First-principles data

Calculations on Co on Al's site in wurtzite AlN (space group P63mc) (charge -2, spin 1, about C1 symmetry, nucleus: Al with 4 N at 1.88 to 1.89 Å, 5.02 Å from the atom with the most spin) with PBEsol on HSE06 geometries yield a ²⁷Al quadrupolar coupling constant of -0.35 MHz and a net spin within the atom's Voronoi cell of 0.003 electrons.
Calculations on a Ga-for-Al substitution complexed with an interstitial Cu atom in α-alumina (charge +2, spin 1/2, about C1 symmetry, nucleus: Al with 6 O at 1.81 to 2.00 Å and 1 Cu at 2.24 Å, 2.24 Å from the atom with the most spin) with DD-PBE0 on HSE06 geometries yield a ²⁷Al quadrupolar coupling constant of -1.62 MHz and a net spin within the atom's Voronoi cell of -0.004 electrons.
With HSE06, we obtain for Al on Si's site next to B on Si's site in 3C-SiC (space group F-43m) (3C polytype, charge -1, spin 1/2, about Cs symmetry, nucleus: Al with 4 C at 1.96 to 2.12 Å, part of the defect, 2.12 Å from the atom with the most spin) a ²⁷Al quadrupolar coupling constant of 13.1 MHz, an EFG asymmetry parameter η of 0.20, a net spin within the atom's Voronoi cell of 0.064 electrons, a s-projected spin magnetization within the atom's PAW sphere of -0.001 electrons, a p-orbital spin population in the atom's PAW sphere of 0.034 electrons and an integrated d spin density inside the atomic PAW sphere of 0.011 electrons.
Calculations on an Al-for-Si substitution complexed with a P-for-Si substitution in hafnon (hafnium silicate) (charge +1, spin 1/2, about Cs symmetry, nucleus: Al with 4 O at 1.70 to 1.81 Å, part of the defect, 1.81 Å from the atom with the most spin) with r²SCAN on HSE06 geometries (remark: the sign means little, as η is near 1) yield a ²⁷Al quadrupolar coupling constant of 11.7 MHz.